First-principles data

When TaNb2Ni9 [P6_3mc] is calculated with DFT-PBE, the net magnetic moment μ is 0.00 μB per atom.
When CaHgC2O6 [R-3] is calculated with AM05+U, the direction-averaged hole mass mh (harmonic mean) is 1.856 m₀.
We ran MACE-MPA-0 (machine-learned potential) on GaAl2P3 [I-4m2] (+1% biaxial strain in the (100) plane) and found that its E_strain is 2.276 meV/atom and its mean in-plane stress σ∥ (positive = tensile) is 1.747 GPa.
We ran PET-MAD-S 1.6 (machine-learned potential) on Ag5PS4Cl2 [Amm2] (+2.25% shear deformation between [001] and [100]) and found that its E_strain is 0.405 meV/atom and its shear stress is 0.247 GPa.
When BaHfTi2O7 [Imma] (under 8 GPa pressure) is calculated with DFT (r2SCAN), the maximum first-shell Ti–neighbour separation r_max is 2.016 Å and the volumetric strain is -4.066 %.
When a two-dimensional structure of Sb2SeTe2 (uniaxial strain of -1% parallel to the shortest primitive vector) is calculated with MACE-MPA-0 (machine-learned potential), the E_strain is 0.404 meV/atom and the uniaxial stress (tension positive) is -0.410 N/m.
When Ti2WAl9 [P4/mmm] is calculated with PET-OMat-S (machine-learned potential), the bulk modulus K is 108 GPa.
We ran rev-vdW-DF2 on BiTaSe4 [P-6m2] (remark: doubtful: it includes the strain energy of another functional's geometry) and found that its ΔHf is -0.33 eV/atom.
We ran DFT-PBE on Cd3PAs [Cmme] and found that its crystallographic density Dx is 5.702 g cm⁻³, its mean nearest-neighbor separation is 2.725 Å, its a is 8.782 Å, its length of lattice vector b is 9.188 Å, its cell length c is 6.397 Å and its average distance from the Cd site to the atoms in its nearest-neighbour shell is 2.865 Å.
When Ni8In2Se [P4/mmm] is calculated with PET-OMat-S (machine-learned potential), the ΔHf is -0.07 eV/atom.
We ran PW91 on A15 Ta3Si [Pm-3n] and found that its near-Fermi-level density of states (DOS, window half-width ≈ 0.2 eV) is 1.087 states/eV per atom.
When BaSrZr2O6 [Pmm2] (uniaxial strain ∥ [001]: -2.4%) is calculated with DFT (LDA), the maximum first-shell Zr–neighbour separation r_max is 2.095 Å and the average transverse strain is 0.502 %.
We ran rev-vdW-DF2 on ordered GeS0.25Se0.75 [Pm] (biaxially strained by +0.5% in the (001) plane) and found that its electron effective mass m* is 0.25 m₀.
When ScIn2AlO6 [R3] is calculated with vdW-DF-C09, the bulk modulus K is 177 GPa.
When a sheet of HfZrS3Se is calculated with rev-vdW-DF2, the IP is 6.07 eV.
We ran DFT-PBE on CsGaRe2O6 [P4/mmm] (remark: doubtful) and found that its maximum local spin moment is 0.000 μ_B.